Computed values

With DFT-r2SCAN, we obtain for NdAlGe2O7 (space group P21/c) (at 300 K) a frequency below which heat is carried (50%) of 61 cm-1 and a frequency below which heat is carried (90%) of 131 cm-1.